Crystal	System	Functional	Remark	Site-to-site jump distance across the barrier [angstrom]	Maximum net displacement of a glass atom in the jump over the barrier [angstrom]	Diffusion barrier of that individual hop from its less stable site, with coarser settings [eV]	Energy barrier for that single jump from its lower-energy side at coarser settings [eV]
amorphous Al2O3	one Kr atom, at one cell's bottleneck, in a ring of 6 Al and 6 O atoms, centred 1.17 Å from the nearest atom of the undisturbed glass, closest contact Kr to Al 2.39 Å	r²SCAN+rVV10	a learned potential made the glass; bonds of the glass change; a lower path may be missing	2.4	2.3	1.60	1.92
Si30C10O55H30 supercell representing OSG (SiCOH) with 1 terminal methyl per 3 Si	one triplet O2 molecule, at one cell's bottleneck, centred 1.83 Å from the nearest atom of the undisturbed glass, closest contact O to H 2.46 Å	r²SCAN+rVV10	the glass is a bond-switching model; the search can miss sites where the gas takes an electron or reacts	5.9	0.1	0.22	0.22
amorphous HfSiO4	one H2 molecule, at one cell's bottleneck, in a ring of 4 Hf, 2 Si and 6 O atoms, centred 2 Å from the nearest atom of the undisturbed glass, closest contact H to O 2.10 Å	r²SCAN+rVV10	a learned potential made the glass	3.0	0.2	0.20	0.38
FSG (SiOF) with 7 at.% F (modeled as Si36F8O68)	one Kr atom, at one cell's bottleneck, in a ring of 8 Si and 8 O atoms, centred 2.41 Å from the nearest atom of the undisturbed glass, closest contact Kr to O 2.83 Å	r²SCAN+rVV10	the glass is a bond-switching model	4.6	0.4	0.18	1.00
organosilicate glass (SiCOH) with 25% of the bridging O atoms replaced by CH2 (Si32C16O48H32 supercell)	one NO molecule, at one cell's bottleneck, centred 1.82 Å from the nearest atom of the undisturbed glass, closest contact O to H 2.21 Å	r²SCAN+rVV10	the glass is a bond-switching model; the search can miss sites where the gas takes an electron or reacts	6.2	0.4	0.31	0.33
a-C:H with 36 at.% H (modeled as C96H54)	one CO molecule, at one cell's bottleneck, in a ring of 23 C atoms, centred 1.57 Å from the nearest atom of the undisturbed glass, closest contact O to H 2.06 Å	r²SCAN+rVV10	the glass is a bond-switching model; for the intact gas, which may also react with the glass	7.9	0.2	1.45	1.51
hydrogenated amorphous silicon carbide (SiC:H) with 42% H (modelled as Si40C44H60)	one CO molecule, at one cell's bottleneck, in a ring of 10 Si and 10 C atoms, centred 1.61 Å from the nearest atom of the undisturbed glass, closest contact C to H 1.85 Å	r²SCAN+rVV10	the glass is a bond-switching model; for the intact gas, which may also react with the glass	5.6	2.4	1.15	2.09
porous OSG low-k dielectric (SiCOH) with Si:CH3 = 3:2 (represented by Si27C18O45H54)	one triplet O2 molecule, at one cell's bottleneck, centred 2.62 Å from the nearest atom of the undisturbed glass, closest contact O to H 2.75 Å	r²SCAN+rVV10	the glass is a bond-switching model; the search can miss sites where the gas takes an electron or reacts; a lower path may be missing; the top is approximate, as no saddle converged	3.1	0.1	0.03	0.03